Calculated properties

At the r2SCAN, Reuss's bound at 300 K level, Al3 Ti2 Zn3 (Pmmm) shows a Reuss bulk modulus at 300 K by r2SCAN of 110.6 GPa. According to r2SCAN, Reuss's bound at 300 K, CaPd3O6 (Cmmm) has a Reuss bulk modulus at 300 K by r2SCAN of 175.6 GPa. According to r2SCAN, Reuss's bound at 300 K, Co4 Lu1 Zr1 (F-43m) has a Reuss bulk modulus at 300 K by r2SCAN of 173.9 GPa. According to r2SCAN, Reuss's bound at 300 K, B2 O6 Rh1 Y1 (R-3) has a Reuss bulk modulus at 300 K by r2SCAN of 168.4 GPa. At the r2SCAN, Reuss's bound at 300 K level, LiMgPdSn-type TiVCrAl shows a Reuss bulk modulus at 300 K by r2SCAN of 116.9 GPa. At the r2SCAN, Reuss's bound at 300 K level, Lu3Ga2Al3O12 garnet shows a Reuss bulk modulus at 300 K by r2SCAN of 182.4 GPa. According to r2SCAN+rVV10, Reuss's bound at 300 K, GeP3 (R-3m) has a Reuss bulk modulus at 300 K by r2SCAN of 45.7 GPa. At the r2SCAN, Reuss's bound at 300 K level, elpasolite-type Cs2AgInF6 shows a Reuss bulk modulus at 300 K by r2SCAN of 43.3 GPa. At the r2SCAN+rVV10, Reuss's bound at 300 K level, Ni2 S3 Te1 (P21) shows a Reuss bulk modulus at 300 K by r2SCAN of 76.4 GPa. According to r2SCAN, Reuss's bound at 300 K, Ir1 Os11 Si12 (P3) has a Reuss bulk modulus at 300 K by r2SCAN of 206.1 GPa. According to r2SCAN, Reuss's bound at 300 K, MoBO3 (R-3c) has a Reuss bulk modulus at 300 K by r2SCAN of 180.1 GPa. At the r2SCAN, Reuss's bound at 300 K level, β-MoSi2 shows a Reuss bulk modulus at 300 K by r2SCAN of 213.7 GPa. As measured, MoSi2 (I4/mmm) has a bulk modulus of 210 GPa. According to r2SCAN, Reuss's bound at 300 K, La4 O12 Ti3 (R-3) has a Reuss bulk modulus at 300 K by r2SCAN of 154.3 GPa. According to r2SCAN, Reuss's bound at 300 K, B2 Hf1 Mg1 O6 (R-3) has a Reuss bulk modulus at 300 K by r2SCAN of 139.5 GPa. According to r2SCAN, Reuss's bound at 300 K, B1 Be1 Ga1 O4 (R-3) has a Reuss bulk modulus at 300 K by r2SCAN of 165.0 GPa. According to r2SCAN, Reuss's bound at 300 K, Co4Zn9 (I-43m) has a Reuss bulk modulus at 300 K by r2SCAN of 109.1 GPa.